DFT results

- LiPt2Cu (space group No. 166), compare: mixture: BEEF-vdW against the same mixture energy in BEEF-vdW above the mixture of its competing phases 42 meV per atom
- YPd2Sb (space group No. 225), compare: mixture: BEEF-vdW against the same mixture energy in BEEF-vdW above the mixture of its competing phases 47 meV per atom
- BaNiSn3 (space group No. 107), compare: mixture: BEEF-vdW against the same mixture energy in BEEF-vdW above the mixture of its competing phases -20 meV per atom
- MoCoB (space group Pnma), compare: mixture: BEEF-vdW against the same mixture energy in BEEF-vdW above the mixture of its competing phases -12 meV per atom
- MgInN (space group No. 129), compare: mixture: BEEF-vdW against the same mixture energy in BEEF-vdW above the mixture of its competing phases 27 meV per atom
- Na3SrPd (space group Cmcm), compare: mixture: BEEF-vdW against the same mixture energy in BEEF-vdW above the mixture of its competing phases 21 meV per atom
- CaBeGe (space group No. 129), compare: mixture: BEEF-vdW against the same mixture energy in BEEF-vdW above the mixture of its competing phases 85 meV per atom